{"compound": "gaseous BPhCl2", "system": "name: dichloro(phenyl)borane", "method": "ωB97M-V//ωB97X-D3(BJ)", "change in the cation's energy on relaxing from the neutral's geometry [eV]": -0.18, "change in the anion's energy on relaxing from the neutral's geometry [eV]": -0.16}
{"compound": "gaseous La(NCO)3", "system": "name: tris(isocyanato)lanthanum", "method": "ωB97M-V//ωB97X-D3(BJ)", "change in the cation's energy on relaxing from the neutral's geometry [eV]": -0.89, "change in the anion's energy on relaxing from the neutral's geometry [eV]": -0.12}
{"compound": "gaseous Cu(hfac)2", "system": "name: bis(hexafluoroacetylacetonato)copper", "method": "ωB97M-V//ωB97X-D3(BJ)", "remark": "a ground state's spin is unsure", "change in the cation's energy on relaxing from the neutral's geometry [eV]": -0.43}
{"compound": "gaseous Ru(vtms)(CO)4", "system": "name: tetracarbonyl(vinyltrimethylsilane)ruthenium", "method": "ωB97M-V//ωB97X-D3(BJ)", "change in the cation's energy on relaxing from the neutral's geometry [eV]": -0.86}